Calculated properties

r2SCAN+SOC run on Ti5Al11 (space group P4mm) finished: density of states within about 0.4 eV of the Fermi energy = 0.426 states/eV per atom